{"compound": "ordered Ga0.5Al0.5Sb", "space_group": "R3m", "system": "Ga_Sb^{0} (next to 3 Al and 1 Ga), cell size N_atoms = 28", "method": "DFT-PBE", "total spin moment ms of the cell [μB]": 0.048, "highest spin moment of any atom [μB]": 0.005}
{"compound": "Cu2O", "space_group": "Pn-3m", "system": "(111) slab, 7.4 Å thick film", "method": "SevenNet-l3i5+D3(BJ) (machine-learned potential)", "surface energy [J/m2]": 1.19}
{"compound": "Cd3PbSe4", "space_group": "Pm-3m", "method": "DFT-PBE", "E_f [eV atom⁻¹]": -0.47}
{"compound": "MoSTe", "space_group": "P6_3mc", "system": "sheet, 3 ML", "method": "DFT (LDA)", "remark": "doubtful", "electron work function [eV]": 3.58}
{"compound": "MgC2", "space_group": "I4/mmm", "system": "(001) slab, 8.4 Å thick film", "method": "HSE06@PBE", "calculated electronic band gap [eV]": 3.88}
{"compound": "GeSi4C", "space_group": "Imm2", "system": "(010) surface, 7.3 Å film", "method": "DFT (r2SCAN)", "calculated electronic band gap [eV]": 0.00}
{"compound": "CaMgAsBr", "space_group": "Pmm2", "system": "Te_As, 1 of 8 replaced", "method": "DFT-PBE", "lattice parameter along the a axis [angstrom]": 4.714, "b-axis length [angstrom]": 4.815, "unit cell dimension c [angstrom]": 5.959, "mean distance between the dopant and its 4 nearest neighbours [angstrom]": 2.955, "ΔV/V (per-atom volumes) [%]": 0.919}
{"compound": "ordered Sc0.5In0.5N", "space_group": "P3m1", "system": "(11-20) slab, 3.6 Å thick film", "method": "DFT-PBEsol", "calculated minimum direct energy gap [eV]": 1.689}
{"compound": "ordered SnS1.5Se0.5", "space_group": "P1", "method": "DFT-PBEsol", "static relative permittivity": 11.1}
{"compound": "Ti2TaWN2", "space_group": "P4mm", "method": "PET-MAD-S 1.6 (machine-learned potential)", "volume per atom [Å³ per atom]": 12.2}
{"compound": "NiAs-type MgTe", "space_group": "P63/mmc", "system": "(10-10) surface, 18.3 Å film", "method": "DFT (LDA)", "EA [eV]": 4.72}
{"compound": "CdHg4ZnSe6", "space_group": "Cm", "system": "(010) slab, 19.2 Å thick film", "method": "Stillinger-Weber (force field)", "surface energy [J/m2]": 0.54}
{"compound": "AuGaAl", "space_group": "R-3m", "method": "DFT-PBEsol", "density of states N(E) averaged over approximately EF ± 0.4 eV [states/eV per atom]": 0.278}
{"compound": "Cd4SeS2Te", "space_group": "Pm", "method": "mBJ", "effective mass of electrons [m_0]": 0.20}
{"compound": "double perovskite La2CrFeO6", "space_group": "R-3", "method": "DFT-PBEsol", "highest spin moment of any atom [μB]": 3.587}
{"compound": "Mo3ReS8", "space_group": "Pmm2", "system": "Br_S (site 1 of 4), x_Br = 3.12%", "method": "vdW-DF-cx", "density of states N(E) averaged over approximately EF ± 0.4 eV [states/eV per atom]": 0.301}
{"compound": "Ge5C", "space_group": "I-4m2", "method": "PW91", "density of states N(E) averaged over approximately EF ± 0.4 eV [states/eV per atom]": 0.135}
{"compound": "ordered Mg0.5Cd0.5Te", "space_group": "R3m", "system": "(11-20) slab, 4.6 Å thick film", "method": "DFT-PBE", "EA [eV]": 3.33}
{"compound": "ordered Cd0.5Mg0.5S0.5Se0.5", "space_group": "R3m", "system": "(11-20) slab, 4.2 Å thick film", "method": "HSE06@PBE", "EA [eV]": 3.32}
{"compound": "CaSnSiO5", "space_group": "C2/c", "system": "Ge substituting for Si, 1 in 4", "method": "DFT-PBEsol", "lattice parameter along the a axis [angstrom]": 6.712, "b-axis length [angstrom]": 8.953, "unit cell dimension c [angstrom]": 7.194, "mean distance between the dopant and its 4 nearest neighbours [angstrom]": 1.762, "ΔV/V (per-atom volumes) [%]": 1.224}
{"compound": "ordered Sn0.25Ge0.25Si0.5O2", "space_group": "P3", "method": "DFT (r2SCAN)", "theoretical density [g/cm³]": 2.864, "mean nearest-neighbour distance [angstrom]": 1.676, "lattice parameter along the a axis [angstrom]": 5.228, "unit cell dimension c [angstrom]": 9.196, "mean Ge–neighbor distance (4 nearest neighbors) [angstrom]": 1.738, "mean Sn–neighbor distance (4 nearest neighbors) [angstrom]": 1.933}
{"compound": "ordered PbZr0.5Ti0.5O3", "space_group": "Amm2", "system": "(010) slab, 4.0 Å thick film", "method": "DFT-PBEsol", "calculated electronic band gap [eV]": 1.35}
{"compound": "Bi2Te2S", "system": "V_Te^{0} in a sheet, cell size N_atoms = 35", "method": "DFT-PBE", "ionization potential (IP) [eV]": 5.17}
{"compound": "YInAl2O6", "space_group": "Imm2", "method": "DFT-PBE", "remark": "doubtful", "direction-averaged hole mass mh (harmonic mean) [m_0]": 1.579}
{"compound": "LaSbTe", "space_group": "P4/nmm", "system": "(100) slab, 8.8 Å thick film", "method": "DFT-PBEsol", "EA [eV]": 4.35}
{"compound": "ordered MoS0.75Te1.25", "space_group": "Pm", "system": "sheet, layer number N = 1", "method": "PBE+D3(BJ)", "E_f [eV atom⁻¹]": -0.35}
{"compound": "ordered W0.5Mo0.5Te0.5Se1.5", "space_group": "P1", "system": "As_Se (site 3 of 6), 1 of 12 replaced", "method": "MACE-MPA-0 (machine-learned potential)", "remark": "doubtful: it includes the strain energy of another functional's geometry", "ΔE_sub [eV]": 1.45}
{"compound": "TaNbC", "space_group": "P2/m", "system": "Cl_C (next to 2 Nb and 4 Ta), +1% biaxial strain in the (001) plane ({10-10} of the parent hexagonal lattice), 12.5% Cl doping", "method": "DFT-PBEsol", "density of states N(E) averaged over approximately EF ± 0.4 eV [states/eV per atom]": 0.424}
{"compound": "Nb3CN2", "space_group": "P-6m2", "method": "RPBE", "density of states N(E) averaged over approximately EF ± 0.4 eV [states/eV per atom]": 0.390}
{"compound": "CaGa2C2", "space_group": "P2/m", "system": "(110) surface, 10.2 Å film", "method": "r²SCAN+rVV10", "remark": "doubtful: it includes the strain energy of another functional's geometry", "surface energy [J/m2]": 0.27}
{"compound": "ordered Al0.375In0.625P0.25As0.25Sb0.5", "space_group": "Cm", "method": "PET-OMat-S+D3(BJ) (machine-learned potential)", "volume per atom [Å³ per atom]": 28.5}
{"compound": "cubic perovskite SrZrO3", "method": "DFT (LDA)", "Γ-point frequency of the computational cell's topmost phonon branch [cm⁻¹]": 875.8}